Within DFT-r2SCAN, a substitutional In impurity at the Mg site (7-fold site) in alpha-trimagnesium diantimonide (1 in 27) is found to have a calculated HOMO-LUMO energy gap ΔEHL of 0.000 eV.

O substituting for N (site 2 of 2) in beta-Si3N4 (P63/m) (1 in 16) was studied in DFT-PBE, where its calculated HOMO-LUMO energy gap ΔEHL equals 0.000 eV.

Within DFT-r2SCAN, neutral O at an interstitial site in cubic Zr₄Ru₂N (#227) (28-atom cell) is found to have a calculated HOMO-LUMO energy gap ΔEHL of 0.000 eV.

Within DFT-HSE06, a substitutional In impurity at the Pb site in tetragonal Pb₂HfTiO₆ (#107) (1 in 8) is found to have a calculated HOMO-LUMO energy gap ΔEHL of 1.343 eV, a total spin moment ms of the cell of 1 Bohr magnetons and a maximum spin magnetic moment on a single atom of 0.185 Bohr magnetons.

Within DFT-PBE, a neutral Hg-on-Al antisite in HgAl2Se4 (I41/amd) (28-atom cell) is found to have a calculated HOMO-LUMO energy gap ΔEHL of 0.000 eV.

A neutral Mn monovacancy in monoclinic CdMnO₂ (#12) (32-atom cell) was studied in DFT-PBE (remark: doubtful: the moment doesn't fit the electron count, so bands are partly filled on this k-mesh), where its calculated HOMO-LUMO energy gap ΔEHL equals 0.000 eV.

hexagonal BaAgAs (#194) was studied in DFT-PBE, where its calculated HOMO-LUMO energy gap ΔEHL equals 0.000 eV.

A substitutional P impurity at the Si site (site 6 of 7) in trigonal ordered Ge₀.₅₆₂₅Si₀.₄₃₇₅ (#156) (1 in 21) was studied in DFT (LDA), where its calculated HOMO-LUMO energy gap ΔEHL equals 0.000 eV.

Within RPBE, tetragonal ordered InSb₀.₅As₀.₅ (#115) is found to have a calculated HOMO-LUMO energy gap ΔEHL of 0.000 eV.

A neutral Al monovacancy (site 2 of 4) in monoclinic GaAl₄As₄Sb (#8) (30-atom cell) was studied in DFT (LDA), where its calculated HOMO-LUMO energy gap ΔEHL equals 0.000 eV.

The neutral Mo self-interstitial in trigonal MoSSe (#164) (24-atom cell) was studied in DFT (LDA), where its calculated HOMO-LUMO energy gap ΔEHL equals 0.000 eV.

A neutral Sb monovacancy in a sheet of BiSbTe₃ (20-atom cell) was studied in DFT-HSE06, where its calculated HOMO-LUMO energy gap ΔEHL equals 0.000 eV.

Within DFT-PBE, monoclinic InGaPAs (#8) is found to have a calculated HOMO-LUMO energy gap ΔEHL of 0.096 eV.

Within PBEsol+D3, a neutral Ga-on-P antisite defect (site 3 of 4) in rhombohedral InGa₃Al₂P₆ (#146) (24-atom cell) is found to have a calculated HOMO-LUMO energy gap ΔEHL of 0.000 eV.

Within DFT-PBEsol, a neutral Al-on-As antisite (site 6 of 8) in Ga3AlAs4 (Pm) (32-atom cell) is found to have a calculated HOMO-LUMO energy gap ΔEHL of 0.000 eV.

Within DFT-PBE, a substitutional Bi impurity at the Te site (site 3 of 3) in monoclinic ordered Sn₀.₂Ge₀.₈Te (#8) (20% Bi) is found to have a calculated HOMO-LUMO energy gap ΔEHL of 0.000 eV.